Calculations on a manganese atom occupying a platinum lattice site in pyrite PtN2 (25% Mn) with LC-ωPBE yield a calculated widest gap near the Fermi level of 3.158 eV, a calculated gap between filled and empty levels of 3.158 eV, a net spin moment of the cell of 3 μB and a largest spin moment on one atom of 3.198 μB. With GGA-PBEsol, we obtain for La6As2P3S (P-1) a density of states within about 0.4 eV of the Fermi level of 0.217 states/eV per atom. Calculations on a neutral missing tellurium atom (6-fold site) in In2HgTe2 (P-1) (30-atom cell) with GGA-PBEsol yield a density of states within about 0.4 eV of the Fermi level of 0.366 states/eV per atom. With MACE-MPA-0 (machine-learned potential), we obtain for Au2Rh2Ge2Se7S (Cm) a volume of 21.8 Å³/atom. Calculations on Y3Ru2Zn (P4/mmm) with PET-MAD-S 1.6 (machine-learned potential) yield a volume of 20.6 Å³/atom. Calculations on SrCaScCuO6 (F-43m) with PBEsol+DMFT yield a largest lasting moment of a d shell in the paramagnet of 0.000 μB and a largest instantaneous moment of a d shell of 0.983 μB. With GGA-PBEsol, we obtain for Br substituting for Te (next to 2 Sb and 1 Y) in K2YSbTe4 (P2/m) (1 in 16) a calculated widest gap near the Fermi level of 1.101 eV and a calculated gap between filled and empty levels of 0.000 eV. Calculations on Ti4Mo(010) (P21/m) (8.7 Å film) with GGA-PBEsol yield a surface energy of 2.08 J/m2. With GGA-PBEsol, we obtain for Pb2ZnSnSe2Te2 (P-1) (remark: doubtful: the cell and its end members may not have kept one structure) an energy of mixing from PbSnSeTe and PbZnSeTe in the P2/m structure of 23.55 meV/atom. Calculations on neutral antisite arsenic on the phosphorus sublattice in Ga4P2AsSb (P-4m2) (32-atom cell) with r²SCAN yield a mean outward shift of the defect site's first shell of neighbours of 0.061 Å and a largest shift of a host atom of 0.066 Å. Calculations on an indium atom occupying a cobalt lattice site in B2 CoFe (1 in 16) with r²SCAN yield a lattice constant a of 2.863 Å, a mean distance from the doped site to its 8 nearest neighbours of 2.586 Å and a change in volume per atom of 2.694 %. With GGA-PBEsol, we obtain for L21 ScPd2Ga a formation energy of -0.89 eV/atom. With GGA-PBEsol, we obtain for LaYO4 (Cm) a formation energy of -2.99 eV/atom. Calculations on Ge7S3SeTe3 (P1) with HSE yield a calculated widest gap near the Fermi level of 0.251 eV and a calculated gap between filled and empty levels of 0.251 eV. With HSE, we obtain for the (010) surface of Ti5Nb (Amm2) (4.9 Å film) a calculated band gap of 0.00 eV. Calculations on Fe substituting for Co (next to 4 Co and 8 Pt) in Co5Pt3Pd2 (P4/mmm) (20% Fe) with GGA-PBEsol yield a lattice constant a of 2.651 Å, a lattice constant c of 18.44 Å, a mean distance from the doped site to its 12 nearest neighbours of 2.657 Å and a change in volume per atom of 0.838 %. With HSE, we obtain for a (110) thin film of OsAl (about 11 Å thick) a calculated band gap of 0.00 eV. With GGA-PBEsol, we obtain for Hf3RhAu2Al3 (P-62m) a lowest optical phonon at the zone centre (negative if imaginary) of 94.57 cm⁻¹. With LDA, we obtain for a neutral missing rhodium atom in Rb2LiRhH6 (P-3m1) (60-atom cell) a net spin moment of the cell of 3 μB and a largest spin moment on one atom of 0.113 μB. With GGA-PBEsol, we obtain for the (010) surface of SrCaHgP2 (Cmc21) (8.3 Å film) an electron affinity of 2.09 eV. Calculations on a germanium atom occupying a carbon lattice site (next to 1 Nb and 3 Ta) in Ta2NbSiC4 (P3m1) (1 in 16) with r2SCAN+SOC (remark: doubtful: it includes the strain energy of another functional's geometry) yield a substitution energy of 2.77 eV. With HSE, we obtain for Ni substituting for Pd in La2Pd2Pb (P4/mbm) (1 in 12) a density of states within about 0.4 eV of the Fermi level of 0.469 states/eV per atom. Calculations on YPtAg(010) (Cmcm) (19.0 Å film) with GGA-PBEsol yield a surface energy of 1.58 J/m2. Calculations on a nanosheet of Hf3S2SeTe3 with r²SCAN yield a lattice constant a of 6.662 Å and a height between the outermost atoms of 3.309 Å.